transition-state theory on r²SCAN+rVV10 gives a single Cu adatom on W(110) with Ag in a quarter of its top layer (remark: not checked against measurements; the added element's arrangement is assumed) a rate per path of hopping in the easiest direction (25 °C) of 6.6 s⁻¹, a rate per path of hopping in the easiest direction (100 °C) of 1400 s⁻¹, a rate per path of hopping in the easiest direction (250 °C) of 590000 s⁻¹ and a rate per path of hopping in the easiest direction (400 °C) of 1.7e+07 s⁻¹.
DFT (LDA) gives a (110) superlattice of perovskite SrTiO3 and LaAlO3 (3 and 1 cation planes in turn, stress-free, space group P21/m, pseudocubic axes a ≤ b) (remark: not checked against measurements) a lattice constant a of 3.816 Å, a lattice constant b of 3.841 Å, a lattice constant c of 3.828 Å, a volume per formula unit of 56.13 Å³ and a mean bond angle at the anions that join octahedra of 169.9 degrees.
ωB97M-V/SMD//B3LYP-D4 gives the first saddle point along the reaction coordinate for W–O cleavage by HF2⁻ in water (WO3 modeled as a WO2(OH)-OWO2OH cluster) (3 further explicit waters, etchant at 1 mol/L, a path on which the metal first binds the new group; at this point: W-F forms) a W-O Wiberg bond order (bond to the leaving group) of 0.98, an intrinsic atomic orbital charge on the central W of 2.12 e, an intrinsic atomic orbital charge on the leaving O of -0.82 e and a W-F Wiberg bond order (forming bond) of 0.04.
DFT-r2SCAN gives a Zn atom (bonded to 5 O; 3.43 Å from the defect) at interstitial H (charge -1; as a hydroxyl; nearest metals Ga at 2.2 Å, Ga at 2.4 Å, Zn at 2.4 Å, Zn at 2.6 Å and Zn at 2.7 Å) in amorphous Ga-Zn oxide (Ga:Zn = 1:1) (remark: not checked against measurements; a learned potential made the glass; metals trap two of the electrons, and in HSE06 such forms are almost never as stable as charge +1; includes a lasting rearrangement of the glass; without the cell's charged background, about 0.2 eV higher per unit of positive charge; with the core hole its sign may differ) an initial-state Zn 1s binding-energy shift (relative to its element's mean in the defect-free film) of -0.38 eV and an initial-state Zn 1s binding-energy shift (relative to the same atom without the defect) of -0.05 eV.
ωB97X-D3(BJ) gives the product complex of the gas-phase ligand exchange ScCl3 + Al(N(CH3)2)3 → Sc(N(CH3)2)Cl2 + Al(N(CH3)2)2Cl (singlet) an entropy at 298 K and 1 bar relative to the separated reactants of -192.7 J/(mol K), a Sc-N distance (additional bond between the two reactants) of 2.13 Å, a Sc-N Mayer bond order (additional bond between the two reactants) of 0.60 and a total Hirshfeld charge on the first reactant's atoms of -0.25 e.
HSE06 on r²SCAN geometries predicts that an O atom (bonded to 2 In and 1 Zn; 2.51 Å from the defect) at an O vacancy (charge +2; the missing O was bonded to 2 In and 2 Ga; nearest metals Ga at 2.3 Å, In at 2.3 Å, Ga at 2.6 Å, In at 2.6 Å and In at 3.4 Å) in In-Ga-Zn oxide (amorphous, 4:2:3 metal atomic ratio) (remark: such values missed their lab check; a learned potential made the glass) has a quadrupole coupling C_Q of ¹⁷O of 6.87 MHz.
CCSD(T)//ωB97X-D3(BJ) gives gaseous TaCl (name: tantalum monochloride) (remark: not checked against measurements; includes a large, rough spin-orbit shift; a ground state's spin is unsure) a vertical ionization energy of 7.63 eV and an adiabatic ionization energy of 7.55 eV.
DFT-HSE06 gives an O vacancy near the interface of amorphous HfO2 on amorphous In3GaZn2O8 (1.1 Å into the amorphous HfO2 from interface 1, at a site bonded to 2 Hf + 1 Zn) (remark: one site in one model) a net spin moment (charge state 0) of 0.00 μB and a shortest distance across the vacancy, Zn-Hf (charge state 0) of 3.00 Å.
r²SCAN with HSE06 band edges gives interstitial Ta in wurtzite GaN [P63mc] (with the pure elements as reservoirs) (remark: a lower state may be missing; an unsure finite-size correction; the guest may have taken a host atom's site; not checked against measurements) a formation energy with Fermi level in mid gap of 5.99 eV and a most stable charge with Fermi level in mid gap of 3 e.
transition-state theory on PBE0-D3(BJ) predicts that the gas-phase reaction B(OMe)3 + H2S → B(OMe)2(SH) + MeOH (remark: not checked against measurements; the barrier from the reactants' complex may be much higher) has a log10 of the rate per molecule in s⁻¹ under 100 Pa of the co-reactant (200 °C) of -9.2, a log10 of the rate per molecule in s⁻¹ under 100 Pa of the co-reactant (300 °C) of -7.1 and a log10 of the rate per molecule in s⁻¹ under 100 Pa of the co-reactant (400 °C) of -5.6.
PBE0-D3(BJ)//ωB97X-D3(BJ) gives the reaction TiCl3(OAc)(g) + e⁻ → TiCl3(g) + OAc⁻(g) (remark: not checked against measurements) a thermochemical threshold energy at 0 K of 0.83 eV.
r²SCAN with spin–orbit coupling predicts that beta-AgMgSb (r2SCAN structure) has a mean Fermi velocity of 6.07 ×10⁵ m/s.
RPBE-D3//r²SCAN+rVV10 predicts that HCl on the fully C–H terminated 4H-SiC(000-1) surface (coverage 1.02 per nm², intact) (remark: not checked against measurements) has an adsorption energy (negative if bound) of -0.21 eV.
LAK on r²SCAN geometries predicts that an O atom (bonded to 2 Ga and 1 Zn; 2.50 Å from the defect) at interstitial H (charge -1; as H on metal; nearest metals Ga at 1.6 Å, Zn at 1.8 Å, Ga at 3.0 Å, Zn at 3.2 Å and Ga at 3.3 Å) in amorphous InGaZnO4 of low density (5.24 g/cm³) (remark: such values missed their lab check; a learned potential made the glass; usually not the lowest form at this charge) has a quadrupole coupling C_Q of ¹⁷O of 4.43 MHz.
DFT-PBEsol predicts that titanium-doped HfO2, monoclinic P21/c polymorph, 3.12% cation-site doping (stress-free, one quasi-random Hf31TiO64 cell) (remark: not checked against measurements) has an energy relative to the polar Pca21 phase of -62.7 meV per formula unit.
PW6B95-D3(BJ)//ωB97X-D3(BJ) predicts that the product complex of the gas-phase reaction Si(CH3)2(N(CH3)2)2 + Si(O)(OSiH3)3 → Si(CH3)2(N(CH3)2)(N(CH2)(CH3)) + Si(OH)(OSiH3)3 (doublet; second reactant: a molecular model of a non-bridging oxygen, which is an Si-O radical; surface modeled: silica) (remark: not checked against measurements) has an enthalpy at 298 K relative to the separated reactants of -167.8 kJ/mol.
ωB97M(2)//PBE0-D3(BJ) gives the gas-phase reaction PCl2(NHMe) → PCl2 + NHMe (remark: not checked against measurements) a bond dissociation enthalpy at 298 K of 331.9 kJ/mol.
HSE06-D3//r²SCAN+rVV10 predicts that SiMe3(OH) adsorbed on fluorinated α-Al2O3(0001), with 15.3 bridging F per nm² (coverage 0.73 per nm², intact) (remark: not checked against measurements) has an adsorption energy (negative if bound) of -0.44 eV.
PBEsol on HSE06 geometries predicts that a vacancy on the O sublattice in rutile TiO2 [P42/mnm] (charge +1, spin 1/2, about Cs symmetry, nucleus: Ti with 6 O at 1.87 to 2.02 Å, 2.82 Å from the atom with the most spin) (remark: the defect's images may have set the spin's place; its structure isn't quite that of the measured centre) has a net spin on the atom (in its Voronoi cell) of 0.146 electrons.
DFT-r2SCAN gives F segregated at the Σ3 (112)[1-10] symmetric tilt grain boundary in fcc Cu (most stable interstitial site, one solute atom per 0.63 nm²) (remark: this method missed its lab check) a segregation energy from a substitutional site in bulk Cu (negative if bound) of -0.44 eV.
r²SCAN+rVV10//rev-vdW-DF2 gives the (0001) surface of WAl5 [P6322] (outer planes as cut: Al2W/Al3/Al2W/Al3 at depths of 0.0/2.2/4.4/6.6 Å) (remark: not checked against measurements) a surface energy (at mid-range chemical potentials) of 2.4 J/m2.
binary-encounter-Bethe (BEB) theory on Hartree-Fock orbitals with an ωB97M-V threshold gives gaseous NbH5 (name: niobium pentahydride) (remark: not checked against measurements; Hartree-Fock's electronic state may differ from DFT's) an electron-impact ionization rate coefficient (Maxwellian electrons, kT = 2 eV) of 1.9e-16 m³/s, an electron-impact ionization rate coefficient (Maxwellian electrons, kT = 3 eV) of 1.8e-15 m³/s, an electron-impact ionization rate coefficient (Maxwellian electrons, kT = 5 eV) of 1.2e-14 m³/s and an electron-impact ionization rate coefficient (Maxwellian electrons, kT = 10 eV) of 6e-14 m³/s.
RPBE//r²SCAN+rVV10 predicts that the reaction HfCpCl3 → C5H4Cl3Hf* + H* (by C-H scission; HfCpCl3 = trichloro(cyclopentadienyl)hafnium) on clean Ru(0001) (1.01 nm² cell) (remark: not checked against measurements) has a reaction energy (from the separated reactants to the adsorbed products, with the surface annealed) of 0.05 eV.
LC-ωPBE-D3(BJ)/SMD//B3LYP-D4 predicts that the reaction of the HF2⁻ anion with Y(OH)F(H2O)–OY(OH)2(H2O) (model compound for Y2O3) that cleaves the Y–O linkage in water (3 further explicit waters, etchant at 1 mol/L, a path on which the metal first binds the new group) (remark: this method missed its lab check; no saddle was found, so a constrained structure stands in for it; includes the metal's uptake of water; the metal may hold too few waters; forms with a further bridge, which can be much lower, were left out) has a Gibbs energy of the third transition state relative to the separated reactants (Y-O breaks, 25 °C) of -81.2 kJ/mol.
DFT-r2SCAN predicts that a Co-on-Ru substitution in TiRu [Pm-3m] (remark: not checked against measurements) has a solution energy (against bulk Co and bulk Ru) of 1.01 eV.
DFT-PBEsol predicts that the band of the Mo-Cl stretch of Cl bonded to Mo (mixed with the skeletal bend at Mo bonded to Cl, two O and Si; one mode per cell) at the reacting site after the step Si-H* + MoO2Cl2 → Si-MoO2Cl* + HCl on hydrogen-terminated silicon (111) with one hydrogen atom on every surface atom (1.2 nm² cell) (remark: the product may have lower forms) has a harmonic wavenumber of 438 cm-1.
RPBE on r²SCAN+rVV10 geometries gives a shorted MIM structure with rhodium-terminated RhAl(001) plates and a (001)-oriented P4mm PbTiO3 insulator (16 cation planes thick, ending in TiO2 below and PbO above, CsCl-type RhAl strained to fit the film, abrupt single-domain model, polarized away from the top interface) (remark: not checked against measurements; the electrode is strained by up to 7.8%; carriers spilled into the film in r2SCAN+rVV10, so barriers and fields reflect a pinned band edge, not the interface) an out-of-plane electric field in the film (negative if it opposes the polarization) of -3.5 MV/cm.
B2GP-PLYP-D3(BJ)//ωB97X-D3(BJ) gives the gas-phase dissociative electron attachment e⁻ + HfCl2(NMe2)2 → HfCl(NMe2)2 + Cl⁻ (remark: not checked against measurements) a thermochemical threshold energy at 0 K of 2.02 eV.
r²SCAN+rVV10 gives polar orthorhombic Hf0.5Zr0.5O2 (space group 29) with cation-site Ga at 12.5% and compensating O vacancies on 3.12% of the O sublattice ((001) film at -2% biaxial strain, one quasi-random Hf14Zr14Ga4O62 cell) a density of 8.083 g/cm³ and an effective polar phonon frequency of 303 cm-1.
RPBE ΔSCF on r²SCAN+rVV10 geometries gives a C atom (bonded to 3 H and Pt, and to 2 Ru of the surface) of intact adsorbed Pt(MeCp)Me3 on clean RuAl(110) surface (coverage 1.00 per nm²) (remark: not checked against measurements; partly dissociated, with a bond stretched by over 18%; at best metastable, as a reacted form is lower) a core-level C 1s binding-energy shift (relative to C bonded to 3 H and Pt in gaseous Pt(MeCp)Me3, after adding the adsorbate-free surface's work function) of -0.40 eV.
RPBE on r²SCAN+rVV10 geometries gives 1T-PtS2 monolayer, free-standing, with adjacent upper-face and lower-face S vacancies at minimum separation and one W atom (remark: the same calculation in r2SCAN+rVV10 missed its lab check; the empty opening is metastable; a lower state that displaces an atom of the sheet isn't counted) a binding energy (at its deepest site, against the free atom, positive if bound) of 5.87 eV.
r²SCAN ΔSCF on r²SCAN+rVV10 geometries predicts that a surface Mo atom (bonded to O and 10 Mo, and to O and C of the adsorbate; 1.2 Å below the adsorbate-free surface's top heavy atom; one of 2 alike) beside intact adsorbed tricarbonyl(1,3-cyclohexadiene)ruthenium on (110) surface of molybdenum with a 2×1 superstructure of oxygen in threefold hollows at half-monolayer coverage (coverage 0.89 per nm²) (remark: its lab check passed, but had no case like this; at best metastable, as a reacted form is lower) has a core-level Mo 3d5/2 binding energy (from the Fermi level, calibrated to one measured line) of 228.18 eV, a core-level Mo 3d5/2 binding-energy shift (relative to the substrate's own line) of 0.29 eV, an initial-state part of the Mo 3d5/2 shift (relative to the substrate's own line) of 0.37 eV and a final-state (screening) part of the Mo 3d5/2 shift (relative to the substrate's own line) of -0.08 eV.